Relaxed structures from a DFT study of an N vacancy near the interface of pseudomorphic Al0.5Ga0.5N on GaN(0001)

They can include metastable forms and reference structures, such as a clean host or a free molecule. Learned potentials proposed many of the starting structures, and made any amorphous part.

A periodic cell (Al40Ga120N159, net moment 1 μB), relaxed in HSE06:
319
Lattice="12.7344 0 0 0 11.0283 0 0 0 25.6158" pbc="T T T"
N 0.002 1.84 0.725
N 3.182 1.838 0.68
N 6.37 1.84 0.725
N 9.55 1.838 0.68
N 1.59 4.595 0.68
N 4.778 4.598 0.725
N 7.958 4.595 0.68
N 11.145 4.597 0.725
N 3.186 7.354 0.724
N 6.366 7.352 0.68
N 9.553 7.354 0.726
N 12.733 7.352 0.681
N 1.594 10.111 0.724
N 4.774 10.109 0.68
N 7.962 10.111 0.725
N 11.141 10.109 0.68
Ga 1.597 0.923 1.347
Ga 4.771 0.917 1.333
Ga 7.965 0.923 1.347
Ga 11.138 0.917 1.334
Ga 0.005 3.68 1.347
Ga 3.179 3.675 1.333
Ga 6.373 3.681 1.346
Ga 9.547 3.674 1.334
Ga 1.587 6.432 1.334
Ga 4.781 6.438 1.346
Ga 7.955 6.431 1.334
Ga 11.148 6.437 1.348
Ga 3.189 9.194 1.346
Ga 6.363 9.188 1.333
Ga 9.557 9.194 1.348
Ga 12.73 9.188 1.334
N 1.597 0.923 3.302
N 4.778 0.92 3.294
N 7.966 0.923 3.302
N 11.145 0.92 3.295
N 0.005 3.68 3.302
N 3.185 3.679 3.294
N 6.373 3.681 3.301
N 9.553 3.678 3.295
N 1.593 6.436 3.295
N 4.78 6.439 3.302
N 7.961 6.435 3.295
N 11.148 6.437 3.304
N 0.001 9.192 3.295
N 3.188 9.194 3.301
N 6.369 9.192 3.294
N 9.557 9.194 3.304
Ga 0.003 1.841 3.93
Ga 3.189 1.842 3.931
Ga 6.372 1.841 3.927
Ga 9.557 1.841 3.935
Ga 1.595 4.6 3.933
Ga 4.779 4.599 3.928
Ga 7.965 4.599 3.934
Ga 11.146 4.597 3.933
Ga 0.004 7.356 3.937
Ga 3.185 7.356 3.931
Ga 6.372 7.356 3.934
Ga 9.554 7.354 3.932
Ga 1.594 10.111 3.93
Ga 4.779 10.111 3.932
Ga 7.962 10.111 3.931
Ga 11.148 10.113 3.937
N 0.007 1.843 5.889
N 3.193 1.845 5.889
N 6.378 1.844 5.886
N 9.561 1.842 5.894
N 1.595 4.602 5.89
N 4.784 4.604 5.886
N 7.968 4.6 5.892
N 11.15 4.599 5.893
N 0.006 7.359 5.896
N 3.188 7.359 5.892
N 6.374 7.357 5.892
N 9.557 7.355 5.892
N 1.597 10.114 5.889
N 4.78 10.111 5.889
N 7.965 10.113 5.89
N 11.15 10.114 5.896
Ga 1.599 0.924 6.52
Ga 4.788 0.922 6.514
Ga 7.968 0.923 6.523
Ga 11.153 0.924 6.53
Ga 0.007 3.678 6.528
Ga 3.191 3.688 6.515
Ga 6.374 3.682 6.521
Ga 9.559 3.681 6.527
Ga 1.598 6.439 6.527
Ga 4.78 6.441 6.525
Ga 7.966 6.438 6.525
Ga 11.149 6.436 6.528
Ga 0.008 9.197 6.531
Ga 3.186 9.197 6.528
Ga 6.373 9.195 6.524
Ga 9.557 9.194 6.526
N 1.607 0.929 8.476
N 4.796 0.92 8.466
N 7.973 0.923 8.483
N 11.16 0.925 8.489
N 0.01 3.674 8.491
N 3.193 3.697 8.467
N 6.375 3.684 8.481
N 9.562 3.681 8.485
N 1.598 6.441 8.486
N 4.779 6.447 8.486
N 7.966 6.439 8.483
N 11.151 6.435 8.49
N 0.012 9.201 8.491
N 3.184 9.202 8.491
N 6.374 9.197 8.482
N 9.558 9.193 8.486
Ga 0.023 1.835 9.134
Ga 6.38 1.844 9.111
Ga 9.566 1.843 9.116
Ga 3.208 1.854 9.078
Ga 1.599 4.602 9.115
Ga 4.784 4.607 9.112
Ga 7.97 4.601 9.115
Ga 11.155 4.594 9.126
Ga 0.008 7.361 9.119
Ga 3.185 7.365 9.125
Ga 6.375 7.36 9.116
Ga 9.558 7.354 9.121
Ga 1.597 10.132 9.136
Ga 4.782 10.116 9.113
Ga 7.965 10.113 9.118
Ga 11.15 10.114 9.118
N 3.251 1.881 11.012
N 0.035 1.821 11.102
N 6.389 1.846 11.071
N 9.571 1.841 11.072
N 1.598 4.602 11.074
N 4.789 4.619 11.073
N 7.974 4.6 11.072
N 11.16 4.585 11.09
N 9.556 7.348 11.082
N 0.006 7.362 11.075
N 3.178 7.373 11.09
N 6.376 7.363 11.073
N 4.777 10.116 11.073
N 7.96 10.111 11.079
N 11.144 10.11 11.073
N 1.589 10.152 11.106
Ga 4.795 0.928 11.69
Ga 7.977 0.923 11.701
Ga 11.158 0.914 11.717
Ga 0.02 3.656 11.723
Ga 3.199 3.695 11.691
Ga 6.378 3.687 11.697
Ga 9.559 3.674 11.716
Ga 1.59 6.437 11.717
Ga 7.96 6.435 11.715
Ga 11.153 6.429 11.708
Ga 4.778 6.456 11.704
Ga 0 9.2 11.719
Ga 3.171 9.22 11.722
Ga 6.364 9.197 11.715
Ga 9.555 9.189 11.706
Ga 1.688 0.981 11.781
N 4.76 0.905 13.663
N 7.985 0.933 13.658
N 11.08 0.878 13.678
N 0.057 3.603 13.682
N 9.518 3.649 13.685
N 3.166 3.682 13.664
N 6.395 3.703 13.655
N 1.55 6.403 13.686
N 7.918 6.414 13.684
N 11.172 6.415 13.665
N 4.787 6.481 13.66
N 12.664 9.142 13.68
N 6.314 9.179 13.683
N 9.562 9.191 13.662
N 3.143 9.272 13.681
Al 3.23 1.872 14.19
Ga 0.024 1.693 14.314
Ga 6.379 1.848 14.273
Al 9.541 1.831 14.266
Al 1.586 4.576 14.264
Ga 4.784 4.623 14.273
Al 7.959 4.595 14.263
Ga 11.159 4.552 14.281
Ga 9.55 7.336 14.278
Al 12.721 7.332 14.268
Ga 3.154 7.383 14.279
Al 6.357 7.36 14.264
Al 4.747 10.117 14.263
Ga 7.947 10.106 14.276
Al 11.118 10.092 14.267
Ga 1.472 10.191 14.318
N 3.116 1.802 16.091
N 9.505 1.813 16.163
N 6.381 1.853 16.231
N 1.55 4.57 16.159
N 4.794 4.607 16.231
N 7.919 4.572 16.16
N 11.164 4.602 16.238
N 6.325 7.331 16.161
N 12.691 7.323 16.165
N 3.202 7.365 16.235
N 9.571 7.36 16.237
N 4.729 10.087 16.158
N 7.975 10.121 16.235
N 11.095 10.081 16.166
N 0.006 1.85 16.274
N 1.604 10.106 16.278
Al 1.575 0.909 16.797
Ga 4.747 0.909 16.786
Al 7.95 0.917 16.8
Ga 11.112 0.902 16.817
Ga 3.161 3.661 16.786
Al 6.364 3.677 16.797
Ga 9.533 3.664 16.806
Al 12.729 3.675 16.804
Ga 1.574 6.422 16.805
Al 4.77 6.434 16.797
Ga 7.94 6.423 16.804
Al 11.137 6.426 16.801
Al 3.179 9.185 16.804
Ga 6.346 9.183 16.803
Al 9.542 9.185 16.801
Ga 12.704 9.17 16.819
N 1.622 0.937 18.693
N 4.729 0.9 18.748
N 7.982 0.935 18.694
N 3.145 3.647 18.748
N 0.027 3.694 18.699
N 6.394 3.692 18.691
N 4.801 6.448 18.692
N 11.168 6.447 18.696
N 3.213 9.204 18.699
N 9.574 9.204 18.696
N 11.099 0.893 18.773
N 9.511 3.653 18.765
N 1.554 6.41 18.764
N 7.918 6.411 18.763
N 6.326 9.169 18.762
N 12.69 9.165 18.775
Ga 0.001 1.839 19.33
Al 3.169 1.831 19.333
Ga 6.364 1.84 19.328
Al 9.534 1.831 19.336
Al 1.58 4.586 19.33
Ga 4.775 4.595 19.327
Al 7.945 4.588 19.332
Ga 11.143 4.595 19.336
Al 6.353 7.346 19.331
Al 12.72 7.341 19.336
Ga 3.185 7.352 19.335
Ga 9.551 7.352 19.335
Ga 1.593 10.11 19.33
Al 4.761 10.104 19.329
Ga 7.958 10.11 19.334
Al 11.125 10.099 19.34
N 3.144 1.816 21.224
N 9.509 1.816 21.227
N 1.554 4.571 21.223
N 7.918 4.572 21.225
N 6.326 7.33 21.224
N 12.694 7.327 21.228
N 4.735 10.089 21.222
N 11.101 10.085 21.23
N 0.025 1.853 21.293
N 6.39 1.853 21.29
N 4.8 4.61 21.29
N 11.167 4.61 21.297
N 3.209 7.367 21.295
N 9.575 7.367 21.296
N 1.617 10.125 21.293
N 7.983 10.124 21.295
Al 1.592 0.919 21.863
Ga 4.76 0.912 21.864
Al 7.958 0.92 21.864
Ga 11.127 0.911 21.863
Al 0.001 3.676 21.863
Ga 3.169 3.668 21.864
Al 6.367 3.677 21.862
Ga 9.535 3.668 21.864
Ga 1.578 6.424 21.863
Al 4.776 6.434 21.863
Ga 7.943 6.425 21.863
Al 11.142 6.433 21.866
Al 3.184 9.192 21.862
Ga 6.351 9.183 21.862
Al 9.55 9.19 21.867
Ga 12.72 9.181 21.863
N 1.625 0.939 23.759
N 4.739 0.899 23.822
N 7.991 0.939 23.759
N 11.106 0.899 23.822
N 0.033 3.696 23.759
N 3.148 3.656 23.822
N 6.4 3.696 23.758
N 9.514 3.656 23.822
N 1.556 6.412 23.822
N 7.922 6.413 23.822
N 4.808 6.452 23.758
N 11.175 6.453 23.761
N 3.217 9.21 23.758
N 6.33 9.17 23.821
N 9.583 9.209 23.761
N 12.698 9.17 23.822
Ga 0.003 1.841 24.388
Al 3.178 1.835 24.397
Ga 6.37 1.841 24.389
Al 9.545 1.835 24.397
Al 1.586 4.592 24.398
Ga 4.779 4.598 24.389
Al 7.953 4.593 24.397
Ga 11.146 4.597 24.389
Al 6.361 7.35 24.397
Al 12.729 7.349 24.398
Ga 3.187 7.355 24.387
Ga 9.554 7.354 24.39
Ga 1.595 10.112 24.388
Al 4.769 10.107 24.397
Ga 7.962 10.112 24.389
Al 11.137 10.106 24.397

A periodic cell (Al40Ga120N159, charge -1), relaxed in HSE06:
319
Lattice="12.7344 0 0 0 11.0283 0 0 0 25.6158" pbc="T T T"
N 0.003 1.841 0.72
N 3.183 1.839 0.676
N 6.371 1.841 0.721
N 9.55 1.839 0.677
N 1.59 4.596 0.677
N 4.779 4.599 0.721
N 7.959 4.596 0.677
N 11.145 4.598 0.722
N 3.186 7.355 0.719
N 6.367 7.353 0.677
N 9.554 7.355 0.725
N 12.733 7.353 0.678
N 1.594 10.112 0.72
N 4.774 10.11 0.676
N 7.962 10.112 0.723
N 11.141 10.11 0.677
Ga 1.598 0.924 1.343
Ga 4.772 0.918 1.33
Ga 7.967 0.924 1.345
Ga 11.139 0.918 1.332
Ga 0.006 3.681 1.344
Ga 3.18 3.676 1.33
Ga 6.374 3.682 1.343
Ga 9.548 3.675 1.333
Ga 1.588 6.434 1.331
Ga 4.781 6.44 1.344
Ga 7.955 6.433 1.334
Ga 11.149 6.438 1.348
Ga 3.189 9.195 1.343
Ga 6.364 9.189 1.331
Ga 9.558 9.195 1.348
Ga 12.73 9.19 1.332
N 1.601 0.926 3.296
N 4.782 0.923 3.289
N 7.971 0.925 3.299
N 11.148 0.922 3.291
N 0.007 3.683 3.297
N 3.188 3.683 3.289
N 6.378 3.685 3.296
N 9.557 3.68 3.293
N 1.595 6.441 3.291
N 4.783 6.444 3.297
N 7.964 6.438 3.293
N 11.152 6.439 3.303
N 0.004 9.195 3.292
N 3.191 9.197 3.295
N 6.373 9.194 3.29
N 9.561 9.196 3.302
Ga 0.007 1.844 3.93
Ga 3.193 1.845 3.929
Ga 6.377 1.845 3.925
Ga 9.562 1.844 3.937
Ga 1.597 4.604 3.931
Ga 4.784 4.604 3.925
Ga 7.969 4.601 3.936
Ga 11.15 4.6 3.935
Ga 0.008 7.36 3.94
Ga 3.188 7.359 3.933
Ga 6.376 7.359 3.936
Ga 9.558 7.357 3.935
Ga 1.598 10.114 3.93
Ga 4.782 10.112 3.93
Ga 7.966 10.114 3.932
Ga 11.152 10.116 3.94
N 0.013 1.847 5.883
N 6.389 1.85 5.877
N 9.57 1.847 5.893
N 3.201 1.851 5.881
N 1.597 4.609 5.883
N 4.793 4.612 5.878
N 7.976 4.604 5.891
N 11.157 4.603 5.892
N 0.011 7.365 5.896
N 3.192 7.364 5.889
N 6.381 7.362 5.89
N 9.564 7.359 5.892
N 1.603 10.118 5.883
N 4.786 10.111 5.881
N 7.972 10.117 5.888
N 11.157 10.119 5.896
Ga 1.606 0.929 6.521
Ga 4.799 0.924 6.506
Ga 7.977 0.928 6.527
Ga 11.164 0.929 6.538
Ga 0.014 3.68 6.535
Ga 3.197 3.698 6.507
Ga 6.38 3.687 6.522
Ga 9.568 3.685 6.533
Ga 1.603 6.444 6.534
Ga 4.785 6.448 6.529
Ga 7.972 6.442 6.531
Ga 11.156 6.439 6.536
Ga 0.017 9.204 6.541
Ga 3.19 9.203 6.535
Ga 6.379 9.2 6.529
Ga 9.564 9.198 6.532
N 4.818 0.92 8.445
N 3.201 3.718 8.446
N 1.623 0.938 8.465
N 7.987 0.928 8.481
N 11.175 0.93 8.491
N 0.02 3.676 8.491
N 6.384 3.691 8.477
N 9.572 3.686 8.487
N 1.605 6.449 8.487
N 7.973 6.443 8.485
N 11.16 6.437 8.493
N 4.785 6.459 8.485
N 0.023 9.21 8.494
N 3.187 9.212 8.491
N 6.382 9.202 8.482
N 9.566 9.196 8.488
Ga 6.39 1.849 9.112
Ga 9.581 1.846 9.124
Ga 3.231 1.869 9.052
Ga 1.607 4.607 9.122
Ga 4.79 4.617 9.114
Ga 7.979 4.604 9.121
Ga 11.169 4.594 9.14
Ga 0.017 7.37 9.13
Ga 3.189 7.378 9.138
Ga 6.382 7.367 9.123
Ga 9.567 7.357 9.13
Ga 4.786 10.123 9.119
Ga 7.973 10.119 9.125
Ga 11.16 10.12 9.13
Ga 0.045 1.835 9.16
Ga 1.606 10.153 9.164
N 3.318 1.922 10.943
N 0.064 1.813 11.113
N 9.586 1.842 11.074
N 6.413 1.854 11.066
N 1.605 4.606 11.076
N 4.805 4.642 11.069
N 7.985 4.605 11.074
N 11.175 4.582 11.099
N 9.564 7.348 11.087
N 0.012 7.367 11.079
N 3.179 7.389 11.099
N 6.383 7.372 11.076
N 4.779 10.123 11.073
N 7.967 10.114 11.082
N 11.149 10.111 11.077
N 1.593 10.182 11.118
Ga 4.806 0.943 11.682
Ga 7.991 0.929 11.708
Ga 11.182 0.919 11.73
Ga 0.038 3.634 11.748
Ga 3.215 3.701 11.684
Ga 6.384 3.693 11.698
Ga 9.57 3.673 11.724
Ga 1.593 6.439 11.726
Ga 7.964 6.439 11.721
Ga 11.164 6.426 11.719
Ga 4.779 6.471 11.712
Ga 0.015 9.213 11.734
Ga 3.157 9.246 11.747
Ga 6.363 9.207 11.721
Ga 9.562 9.192 11.714
Ga 1.79 1.044 11.875
N 4.781 0.909 13.655
N 7.977 0.933 13.663
N 11.039 0.863 13.681
N 0.065 3.555 13.705
N 9.514 3.644 13.691
N 3.182 3.705 13.657
N 6.396 3.709 13.655
N 1.543 6.395 13.693
N 7.912 6.413 13.688
N 11.166 6.389 13.674
N 4.779 6.497 13.667
N 12.629 9.106 13.684
N 6.302 9.181 13.688
N 9.545 9.179 13.669
N 3.103 9.3 13.704
Al 3.175 1.845 14.081
Al 9.533 1.824 14.27
Ga 6.369 1.85 14.27
Ga 11.173 4.519 14.285
Al 1.586 4.557 14.261
Ga 4.778 4.63 14.27
Al 7.957 4.593 14.264
Ga 9.55 7.325 14.28
Al 12.711 7.318 14.272
Ga 3.135 7.404 14.28
Al 6.349 7.365 14.267
Al 4.725 10.127 14.259
Ga 7.936 10.107 14.276
Al 11.106 10.082 14.269
Ga 0.041 1.563 14.359
Ga 1.371 10.263 14.365
N 3.089 1.787 16.047
N 9.489 1.808 16.172
N 6.369 1.851 16.234
N 1.541 4.563 16.163
N 4.788 4.602 16.233
N 7.912 4.569 16.164
N 11.153 4.596 16.247
N 6.319 7.328 16.166
N 12.68 7.31 16.174
N 3.195 7.357 16.241
N 9.563 7.355 16.243
N 4.718 10.082 16.161
N 7.965 10.118 16.24
N 11.083 10.073 16.176
N 12.71 1.851 16.328
N 1.591 10.076 16.333
Al 1.555 0.896 16.787
Ga 4.718 0.913 16.76
Al 7.935 0.914 16.799
Ga 11.096 0.896 16.828
Ga 3.151 3.637 16.759
Al 6.355 3.673 16.793
Ga 9.526 3.658 16.806
Al 12.718 3.667 16.808
Ga 1.568 6.413 16.801
Al 4.761 6.426 16.793
Ga 7.932 6.42 16.802
Al 11.129 6.417 16.801
Al 3.168 9.176 16.807
Ga 6.333 9.183 16.799
Al 9.532 9.18 16.802
Ga 12.692 9.156 16.829
N 1.617 0.934 18.698
N 4.718 0.898 18.738
N 7.972 0.931 18.698
N 3.138 3.64 18.738
N 0.019 3.697 18.71
N 6.387 3.689 18.692
N 4.795 6.443 18.693
N 11.159 6.442 18.702
N 3.212 9.195 18.709
N 9.564 9.199 18.701
N 11.084 0.885 18.79
N 9.503 3.649 18.771
N 1.548 6.406 18.768
N 7.911 6.407 18.767
N 6.319 9.166 18.764
N 12.676 9.155 18.791
Al 3.161 1.827 19.326
Ga 6.351 1.835 19.318
Al 9.524 1.827 19.337
Ga 12.728 1.835 19.319
Al 1.577 4.582 19.323
Ga 4.765 4.588 19.316
Al 7.938 4.584 19.329
Ga 11.136 4.591 19.335
Ga 3.179 7.347 19.332
Al 6.345 7.342 19.327
Ga 9.543 7.347 19.332
Al 12.714 7.334 19.337
Ga 1.586 10.105 19.317
Al 4.755 10.104 19.323
Ga 7.949 10.106 19.331
Al 11.116 10.093 19.343
N 3.14 1.814 21.223
N 9.501 1.814 21.231
N 1.552 4.568 21.222
N 7.912 4.571 21.225
N 6.321 7.328 21.223
N 12.69 7.321 21.232
N 4.732 10.089 21.221
N 11.094 10.081 21.237
N 0.019 1.85 21.292
N 6.384 1.851 21.287
N 4.795 4.607 21.286
N 11.161 4.607 21.3
N 3.205 7.363 21.297
N 9.57 7.364 21.298
N 1.612 10.121 21.291
N 7.978 10.122 21.296
Al 1.586 0.916 21.855
Ga 4.755 0.91 21.858
Al 7.951 0.918 21.86
Ga 11.123 0.909 21.858
Ga 3.166 3.665 21.858
Al 6.361 3.674 21.856
Ga 9.53 3.666 21.861
Al 12.732 3.673 21.857
Ga 1.574 6.42 21.859
Al 4.771 6.43 21.858
Ga 7.938 6.423 21.859
Al 11.137 6.43 21.865
Al 3.179 9.19 21.855
Ga 6.346 9.181 21.857
Al 9.544 9.187 21.866
Ga 12.716 9.178 21.857
N 1.623 0.938 23.755
N 4.737 0.898 23.819
N 7.988 0.938 23.758
N 11.103 0.898 23.82
N 0.031 3.695 23.756
N 3.146 3.655 23.819
N 6.397 3.695 23.755
N 9.511 3.655 23.822
N 1.554 6.411 23.82
N 7.92 6.412 23.82
N 4.807 6.451 23.756
N 11.172 6.452 23.761
N 3.215 9.209 23.754
N 6.328 9.169 23.819
N 9.579 9.208 23.762
N 12.696 9.168 23.82
Ga 0.001 1.84 24.383
Al 3.175 1.835 24.392
Ga 6.368 1.84 24.385
Al 9.543 1.835 24.393
Al 1.584 4.592 24.393
Ga 4.777 4.597 24.384
Al 7.951 4.592 24.394
Ga 11.144 4.596 24.385
Al 6.359 7.349 24.393
Al 12.727 7.349 24.394
Ga 3.185 7.354 24.382
Ga 9.551 7.353 24.388
Ga 1.593 10.111 24.382
Al 4.767 10.106 24.392
Ga 7.959 10.111 24.386
Al 11.135 10.106 24.393

A periodic cell (Al40Ga120N159, charge -2, net moment 1 μB), relaxed in HSE06:
319
Lattice="12.7344 0 0 0 11.0283 0 0 0 25.6158" pbc="T T T"
N 0.002 1.84 0.715
N 3.181 1.837 0.671
N 6.37 1.84 0.718
N 9.549 1.838 0.674
N 1.589 4.595 0.672
N 4.778 4.597 0.717
N 7.957 4.595 0.675
N 11.144 4.597 0.719
N 3.186 7.354 0.714
N 6.366 7.351 0.674
N 9.552 7.354 0.722
N 12.731 7.352 0.674
N 1.593 10.111 0.714
N 4.774 10.108 0.671
N 7.961 10.111 0.72
N 11.14 10.108 0.673
Ga 1.596 0.922 1.338
Ga 4.771 0.917 1.325
Ga 7.966 0.923 1.342
Ga 11.138 0.917 1.327
Ga 0.004 3.679 1.339
Ga 3.179 3.674 1.325
Ga 6.373 3.681 1.34
Ga 9.546 3.674 1.33
Ga 1.587 6.432 1.326
Ga 4.78 6.438 1.34
Ga 7.954 6.431 1.332
Ga 11.148 6.437 1.345
Ga 3.188 9.194 1.338
Ga 6.363 9.188 1.328
Ga 9.557 9.194 1.345
Ga 12.729 9.189 1.327
N 1.599 0.924 3.29
N 4.782 0.921 3.283
N 7.97 0.923 3.294
N 11.146 0.921 3.285
N 0.005 3.681 3.291
N 3.187 3.682 3.283
N 6.377 3.683 3.292
N 9.555 3.679 3.289
N 1.594 6.439 3.283
N 4.783 6.441 3.292
N 7.963 6.436 3.291
N 11.15 6.438 3.298
N 0.002 9.193 3.285
N 3.19 9.194 3.289
N 6.374 9.192 3.285
N 9.559 9.195 3.298
Ga 0.005 1.842 3.927
Ga 3.191 1.843 3.926
Ga 6.377 1.843 3.924
Ga 9.561 1.842 3.937
Ga 1.595 4.602 3.927
Ga 4.783 4.602 3.923
Ga 7.968 4.599 3.937
Ga 11.148 4.599 3.934
Ga 0.007 7.358 3.936
Ga 3.188 7.356 3.93
Ga 6.375 7.357 3.935
Ga 9.557 7.356 3.936
Ga 1.597 10.112 3.927
Ga 4.782 10.11 3.926
Ga 7.965 10.113 3.933
Ga 11.151 10.115 3.937
N 0.011 1.846 5.876
N 3.2 1.848 5.873
N 6.388 1.848 5.873
N 9.568 1.845 5.888
N 1.596 4.608 5.874
N 4.793 4.608 5.872
N 7.973 4.602 5.888
N 11.154 4.602 5.887
N 0.009 7.362 5.888
N 3.192 7.359 5.882
N 6.38 7.359 5.887
N 9.562 7.359 5.89
N 1.602 10.114 5.875
N 4.787 10.108 5.873
N 7.971 10.116 5.886
N 11.155 10.117 5.888
Ga 1.604 0.926 6.52
Ga 4.798 0.92 6.504
Ga 7.975 0.927 6.533
Ga 11.162 0.927 6.539
Ga 0.013 3.68 6.534
Ga 3.195 3.696 6.504
Ga 6.378 3.683 6.527
Ga 9.565 3.682 6.536
Ga 1.601 6.442 6.533
Ga 4.784 6.443 6.531
Ga 7.971 6.44 6.534
Ga 11.155 6.439 6.538
Ga 0.014 9.201 6.538
Ga 3.191 9.199 6.531
Ga 6.379 9.198 6.531
Ga 9.564 9.198 6.536
N 4.818 0.914 8.435
N 3.198 3.716 8.435
N 1.619 0.933 8.455
N 7.985 0.928 8.483
N 11.171 0.928 8.484
N 0.017 3.679 8.481
N 6.381 3.685 8.478
N 9.569 3.684 8.485
N 1.603 6.448 8.48
N 7.973 6.441 8.485
N 11.159 6.44 8.489
N 4.787 6.451 8.481
N 0.019 9.206 8.483
N 3.194 9.204 8.478
N 6.385 9.198 8.48
N 9.568 9.198 8.488
Ga 3.229 1.865 9.049
Ga 6.383 1.842 9.124
Ga 9.582 1.844 9.135
Ga 1.606 4.605 9.124
Ga 4.783 4.607 9.123
Ga 7.975 4.601 9.127
Ga 11.166 4.597 9.14
Ga 0.018 7.371 9.136
Ga 3.191 7.371 9.137
Ga 6.38 7.363 9.128
Ga 9.566 7.359 9.135
Ga 4.786 10.12 9.122
Ga 7.974 10.118 9.132
Ga 11.165 10.122 9.138
Ga 0.042 1.837 9.159
Ga 1.609 10.142 9.156
N 3.322 1.919 10.926
N 0.054 1.827 11.095
N 6.407 1.844 11.073
N 9.587 1.844 11.082
N 1.604 4.606 11.068
N 4.798 4.627 11.072
N 7.979 4.604 11.077
N 11.162 4.596 11.089
N 0.015 7.37 11.083
N 3.187 7.371 11.087
N 6.383 7.368 11.078
N 9.562 7.357 11.088
N 4.787 10.118 11.068
N 7.972 10.114 11.085
N 11.159 10.119 11.082
N 1.605 10.154 11.09
Ga 4.783 0.938 11.704
Ga 7.99 0.93 11.718
Ga 11.198 0.931 11.748
Ga 0.03 3.649 11.749
Ga 3.201 3.676 11.704
Ga 6.377 3.684 11.705
Ga 9.569 3.679 11.73
Ga 1.598 6.435 11.732
Ga 7.966 6.44 11.726
Ga 11.164 6.438 11.723
Ga 4.781 6.454 11.719
Ga 0.034 9.221 11.746
Ga 3.169 9.228 11.748
Ga 6.367 9.206 11.727
Ga 9.573 9.203 11.723
Ga 1.787 1.025 11.885
N 4.747 0.899 13.668
N 7.988 0.942 13.67
N 11.101 0.899 13.701
N 0.004 3.691 13.688
N 3.154 3.672 13.667
N 6.396 3.693 13.659
N 9.509 3.659 13.695
N 1.553 6.403 13.696
N 4.806 6.447 13.67
N 7.923 6.417 13.693
N 11.161 6.45 13.675
N 3.197 9.189 13.688
N 6.33 9.175 13.693
N 9.574 9.212 13.676
N 12.685 9.153 13.698
Al 3.007 1.751 14.092
Ga 6.345 1.834 14.269
Al 9.558 1.834 14.271
Al 1.573 4.563 14.261
Ga 4.761 4.582 14.27
Al 7.949 4.591 14.266
Ga 11.146 4.584 14.287
Ga 3.17 7.356 14.282
Al 6.354 7.354 14.267
Ga 9.551 7.358 14.282
Al 12.731 7.352 14.272
Al 4.736 10.112 14.258
Ga 7.953 10.116 14.278
Al 11.154 10.117 14.277
Ga 1.533 10.281 14.342
Ga 0.139 1.71 14.354
N 3.093 1.785 16.087
N 6.367 1.846 16.239
N 9.486 1.813 16.175
N 1.534 4.565 16.171
N 4.786 4.592 16.239
N 7.907 4.57 16.169
N 6.32 7.325 16.17
N 12.681 7.313 16.177
N 9.56 7.366 16.249
N 4.723 10.074 16.167
N 7.969 10.121 16.246
N 11.09 10.081 16.185
N 11.141 4.614 16.257
N 3.203 7.342 16.252
N 12.688 1.872 16.371
N 1.6 10.055 16.363
Al 1.543 0.892 16.758
Ga 4.711 0.91 16.756
Al 7.934 0.918 16.795
Ga 11.097 0.907 16.826
Ga 3.143 3.627 16.757
Al 6.35 3.666 16.791
Ga 9.525 3.662 16.805
Al 12.707 3.679 16.819
Ga 1.569 6.412 16.8
Al 4.764 6.414 16.794
Ga 7.934 6.421 16.801
Al 11.128 6.429 16.803
Al 3.172 9.165 16.814
Ga 6.336 9.182 16.797
Al 9.538 9.19 16.802
Ga 12.703 9.16 16.825
N 1.611 0.931 18.696
N 4.72 0.894 18.747
N 7.971 0.932 18.7
N 3.135 3.642 18.748
N 0.015 3.71 18.726
N 6.387 3.687 18.695
N 4.799 6.438 18.699
N 11.156 6.448 18.708
N 3.22 9.189 18.721
N 9.563 9.201 18.706
N 11.076 0.884 18.8
N 9.5 3.65 18.776
N 1.547 6.408 18.775
N 7.912 6.406 18.77
N 6.323 9.164 18.768
N 12.671 9.155 18.799
Al 3.156 1.823 19.315
Ga 6.348 1.832 19.314
Al 9.522 1.827 19.336
Ga 12.726 1.836 19.301
Al 1.577 4.585 19.325
Ga 4.762 4.583 19.313
Al 7.936 4.583 19.327
Ga 11.131 4.596 19.335
Ga 3.182 7.343 19.33
Al 6.346 7.341 19.325
Al 12.714 7.338 19.337
Ga 9.542 7.351 19.33
Ga 1.587 10.105 19.301
Al 4.758 10.102 19.322
Ga 7.95 10.108 19.326
Al 11.116 10.095 19.342
N 3.139 1.813 21.22
N 9.498 1.815 21.234
N 1.552 4.569 21.227
N 7.91 4.571 21.226
N 6.321 7.327 21.225
N 12.689 7.32 21.235
N 4.734 10.088 21.224
N 11.092 10.081 21.24
N 0.017 1.851 21.289
N 6.384 1.85 21.29
N 4.794 4.605 21.289
N 11.157 4.609 21.305
N 3.206 7.361 21.3
N 9.569 7.365 21.301
N 1.612 10.12 21.289
N 7.978 10.122 21.298
Al 1.584 0.915 21.845
Ga 11.123 0.911 21.849
Al 12.73 3.672 21.85
Al 3.178 9.19 21.848
Ga 12.718 9.179 21.85
Ga 4.753 0.91 21.851
Al 7.949 0.918 21.858
Ga 3.165 3.662 21.851
Al 6.359 3.673 21.853
Ga 9.527 3.667 21.858
Ga 1.574 6.419 21.856
Al 4.771 6.428 21.855
Ga 7.937 6.423 21.855
Al 11.136 6.431 21.863
Ga 6.346 9.181 21.854
Al 9.543 9.188 21.863
N 1.621 0.937 23.75
N 4.736 0.897 23.817
N 7.986 0.937 23.757
N 11.102 0.898 23.817
N 0.03 3.695 23.753
N 3.145 3.653 23.817
N 6.397 3.694 23.754
N 9.509 3.655 23.822
N 1.553 6.411 23.82
N 4.807 6.449 23.755
N 7.919 6.411 23.82
N 11.171 6.452 23.761
N 3.214 9.208 23.751
N 6.327 9.167 23.818
N 9.578 9.207 23.761
N 12.695 9.168 23.818
Ga 0 1.839 24.375
Al 3.174 1.833 24.386
Ga 6.366 1.839 24.38
Al 9.542 1.834 24.389
Al 1.583 4.59 24.387
Ga 4.775 4.595 24.379
Al 7.95 4.591 24.39
Ga 11.143 4.596 24.38
Al 6.359 7.348 24.39
Al 12.726 7.349 24.389
Ga 3.184 7.354 24.376
Ga 9.55 7.353 24.385
Ga 1.592 10.111 24.375
Al 4.766 10.105 24.387
Ga 7.958 10.11 24.382
Al 11.135 10.106 24.387
